DFT results

HSE06 gives the rubidium lithium bismuth chloride Rb2LiBiCl6 (Fm-3m) a theoretical smallest direct band-gap energy E_g,dir of 4.97 eV, a theoretical fundamental gap including spin–orbit effects of 3.36 eV and a theoretical lowest direct energy gap with spin–orbit effects of 3.89 eV.
r2SCAN+rVV10 shifted to the HSE06 gap predicts that Rb2KPaS4 (P2/m) has a direct absorption onset at α = 1 μm⁻¹ of 3.11 eV, a theoretical onset energy in excess of the band gap E_g of 0.36 eV, a direct absorption onset at α = 10 μm⁻¹ of 3.47 eV, a direct absorption coefficient at 589 nm of 0.00 per μm and a η_max of an ideal 0.5 μm thick solar cell (direct transitions only) of 3.0 %.
r2SCAN predicts that LaAgSn intermetallic (P63/mmc) has a volume per atom of 27.2 A^3/atom.
r2SCAN predicts that Ti6In2Si (P-62m) has a V_zz(In) of 18.2 ×10²¹ V/m², an In-site field-gradient asymmetry parameter of 0.06, a magnitude of e²qQ/h at the In site of 340 MHz, a highest pure quadrupole resonance frequency of indium of 56.6 MHz, a V_zz(Si) of 0.05 ×10²¹ V/m² and a Si-site field-gradient asymmetry parameter of 0.20.
r2SCAN+U shifted to the HSE06 gap predicts that MgMn2Fe2P4O16 (P1) has a theoretical onset energy in excess of the band gap E_g of 0.03 eV, a direct absorption onset at α = 10 μm⁻¹ of 0.97 eV, a direct absorption coefficient at 589 nm of 5.2 per μm and a η_max of an ideal 0.5 μm thick solar cell (direct transitions only) of 22.0 %.
r2SCAN+rVV10 gives Y5GaTe5 (C2/m) a theoretical fundamental gap including spin–orbit effects of 0.00 eV.
r2SCAN+U predicts that manganic fluoride (MnF3) (P4/m) has an energy above the convex hull of 19 meV per atom and a density of 3.15 g/cm³. As measured, MnF3 (triclinic, distorted rhombohedral, P-1) has a density of 3.66 g/cm³ (powder, X-ray diffraction).
r2SCAN gives Y3IrGa3Sn2 (P-62m) an unscreened Drude plasma energy of 3.10 eV, an unscreened plasma energy (minimum over polarisation directions) of 3.01 eV, a lowest-energy plasmon of 14.43 eV, a solar absorptance α_s (opaque) of 49 %, a T_lum (film thickness 10 nm) of 18 % and a hyperbolic spectral bandwidth Δ(ħω) of 0.00 eV.
r2SCAN+U predicts that the zinc chromium fluoride Zn2CrF6 (P21/c) has a C46 of 2.1 GPa.
r2SCAN gives Sm5Si3C (P63/mcm) a lightness in the CIE L*a*b* color space of 73, a CIELAB a* of -1, a b* (CIELAB color) of 2 and a CIE 1976 a,b chroma of 3.
r2SCAN predicts that ordered Sr0.5Ca0.5MoO4 (I-4m2) has a magnitude of e²qQ/h at the Ca site of 1.66 MHz and a highest pure quadrupole resonance frequency of calcium of 0.356 MHz.
HSE06 gives ScRhBi2 intermetallic (P4/nmm) a theoretical band-gap energy of 0.00 eV.